{"formula": "AlHCl₂ adsorbate on D0₂₃-type ZrAl₃(110), Al termination", "xc": "r2SCAN+rVV10//rev-vdW-DF2", "remark": "the same calculation in rev-vdW-DF2 missed its lab check on binding energies", "adsorption free energy in the harmonic approximation at 200 °C and 10 Pa [eV]": -1.05, "adsorption free energy in the harmonic approximation at 300 °C and 10 Pa [eV]": -0.79, "adsorption free energy in the harmonic approximation at 400 °C and 10 Pa [eV]": -0.53}
{"formula": "Ru(acac)2(CO)2 adsorbed on Al-terminated RuAl(100)", "case": "acac: acetylacetonate", "xc": "rev-vdW-DF2", "remark": "this method missed its lab check on binding energies", "adsorption free energy in the harmonic approximation at 200 °C and 10 Pa [eV]": -2.93, "adsorption free energy in the harmonic approximation at 300 °C and 10 Pa [eV]": -2.59, "adsorption free energy in the harmonic approximation at 400 °C and 10 Pa [eV]": -2.25}
{"formula": "Al(Me-amd)(C2H5)2 adsorbed on Al-terminated θ-CuAl2(001)", "case": "Me-amd: N,N'-dimethylacetamidinate", "xc": "optB88-vdW//rev-vdW-DF2", "remark": "the same calculation in rev-vdW-DF2 missed its lab check on binding energies", "adsorption free energy in the harmonic approximation at 200 °C and 10 Pa [eV]": -0.23, "adsorption free energy in the harmonic approximation at 300 °C and 10 Pa [eV]": 0.13}
{"formula": "CH₃_ads on rhodium (100)", "xc": "optB88-vdW//rev-vdW-DF2", "remark": "the same calculation in rev-vdW-DF2 missed its lab check on binding energies", "adsorption free energy in the harmonic approximation at 200 °C and 10 Pa [eV]": -0.93, "adsorption free energy in the harmonic approximation at 300 °C and 10 Pa [eV]": -0.69, "adsorption free energy in the harmonic approximation at 400 °C and 10 Pa [eV]": -0.46}
{"formula": "Al(Me-amd)(CH₃)₂ on Al₃Sc(111), mixed Al/Sc termination", "case": "Me-amd: N,N'-dimethylacetamidinate", "xc": "optB88-vdW//rev-vdW-DF2", "remark": "the same calculation in rev-vdW-DF2 missed its lab check on binding energies", "adsorption free energy in the harmonic approximation at 200 °C and 10 Pa [eV]": 0.24}
{"formula": "surface-bound CH₃CH(CH₃)NCH₂ on aluminum-terminated NiAl(100)", "xc": "RPBE//rev-vdW-DF2", "remark": "the same calculation in rev-vdW-DF2 missed its lab check on binding energies", "adsorption free energy in the harmonic approximation at 200 °C and 10 Pa [eV]": -0.27, "adsorption free energy in the harmonic approximation at 300 °C and 10 Pa [eV]": 0.01, "adsorption free energy in the harmonic approximation at 400 °C and 10 Pa [eV]": 0.29}
{"formula": "CHCOH adsorbed on η2-CuAl(001) terminated by Al and Cu (axes b < c < a)", "xc": "rev-vdW-DF2", "remark": "this method missed its lab check on binding energies", "adsorption free energy in the harmonic approximation at 200 °C and 10 Pa [eV]": -1.27, "adsorption free energy in the harmonic approximation at 300 °C and 10 Pa [eV]": -1.00, "adsorption free energy in the harmonic approximation at 400 °C and 10 Pa [eV]": -0.73}
{"formula": "MoO₂Br* on tetragonal MoSi₂(110) (Mo/Si termination)", "xc": "r2SCAN+rVV10//rev-vdW-DF2", "remark": "the same calculation in rev-vdW-DF2 missed its lab check on binding energies", "adsorption free energy in the harmonic approximation at 200 °C and 10 Pa [eV]": -3.26, "adsorption free energy in the harmonic approximation at 300 °C and 10 Pa [eV]": -2.96, "adsorption free energy in the harmonic approximation at 400 °C and 10 Pa [eV]": -2.67}
{"formula": "Al(EtCp) adsorbed on Al-terminated Ni2Al3(10-11)", "xc": "optB88-vdW//rev-vdW-DF2", "remark": "the same calculation in rev-vdW-DF2 missed its lab check on binding energies", "adsorption free energy in the harmonic approximation at 200 °C and 10 Pa [eV]": -0.57, "adsorption free energy in the harmonic approximation at 300 °C and 10 Pa [eV]": -0.30, "adsorption free energy in the harmonic approximation at 400 °C and 10 Pa [eV]": -0.04}
{"formula": "TiCpCl3 adsorbed on Si/Ti-terminated Ti5Si3(0001)", "xc": "RPBE//rev-vdW-DF2", "remark": "the same calculation in rev-vdW-DF2 missed its lab check on binding energies; the program warned about an electronic state", "adsorption free energy in the harmonic approximation at 200 °C and 10 Pa [eV]": 0.41, "adsorption free energy in the harmonic approximation at 300 °C and 10 Pa [eV]": 0.70, "adsorption free energy in the harmonic approximation at 400 °C and 10 Pa [eV]": 0.99}
{"formula": "Mo((CH3)3CN)2(N(CH3)2)2 adsorbed on Si-terminated Mo3Si(110)", "xc": "optB88-vdW//rev-vdW-DF2", "remark": "the same calculation in rev-vdW-DF2 missed its lab check on binding energies", "adsorption free energy in the harmonic approximation at 200 °C and 10 Pa [eV]": -1.34, "adsorption free energy in the harmonic approximation at 300 °C and 10 Pa [eV]": -0.94, "adsorption free energy in the harmonic approximation at 400 °C and 10 Pa [eV]": -0.53}
{"formula": "CH3NCH2 adsorbed on Co/Si-terminated CoSi2(110)", "xc": "rev-vdW-DF2", "remark": "this method missed its lab check on binding energies", "adsorption free energy in the harmonic approximation at 200 °C and 10 Pa [eV]": -0.55, "adsorption free energy in the harmonic approximation at 300 °C and 10 Pa [eV]": -0.28, "adsorption free energy in the harmonic approximation at 400 °C and 10 Pa [eV]": -0.02}